Simulation summary

SevenNet-0 (machine-learned potential) gives HfWN2 (P-6m2) (-2.4% biaxial strain in the (0001) plane) a total energy per atom referenced to zero strain of 26.16 meV/atom and a mean in-plane normal stress in the tension-positive convention of -19.58 GPa.
GGA-PBE gives emplectite BiCuS2 (+3.6% biaxial strain in the (001) plane, other dimensions held) an average nearest-neighbor distance of 2.425 Å, a shortest S–neighbor distance in the first coordination shell of 2.334 Å and a longest S bond length in the first coordination shell of 2.620 Å.